First-principles data

The reaction [CHO2]* + HfCl4 → Cl* + [CHO2]HfCl3 at a full inhibitor layer of HCOOH (bound by HCOOH + OH* → CHO2* + H2O; 4.1 per nm²) on amorphous SiO2 with 4.1 OH/nm² (1.45 nm² slab cell, gas phase at 10 Pa) was studied in transition-state theory on rev-vdW-DF2//r2SCAN+rVV10 (remark: not checked against measurements; one patch of a glass that a learned potential made; the slab has a lower form; with estimated vibrations), where its Arrhenius activation energy of desorption of the gaseous product (250 °C) equals 0.79 eV and its log10 of the rate constant of desorption of the gaseous product in s⁻¹ (250 °C) equals 11.4.
Within transition-state theory on HSE06-D3(BJ)//r2SCAN+rVV10, the reaction N-H* + TaCl5 → N-TaCl4* + HCl on amorphous Si3N4 with 4.3×10¹⁴ cm⁻² NH2 and 4.3×10¹⁴ cm⁻² NH (1.16 nm² slab cell, gas phase at 10 Pa) (remark: not checked against measurements; its edge-sharing tetrahedra may be unusually reactive; one patch of a glass that a learned potential made; the adsorbed by-product has given its proton to another atom; the slab has a lower form) is found to have a Arrhenius activation energy of desorption of the gaseous product (250 °C) of 0.64 eV and a log10 of the rate constant of desorption of the gaseous product in s⁻¹ (250 °C) of 10.0.